Simulation summary

formula  space group  theory  average DOS within approximately ±0.2 eV of the Fermi level [states/eV per atom]
Zr6FeTeS  P-6, no. 174  DFT (PBEsol)  0.847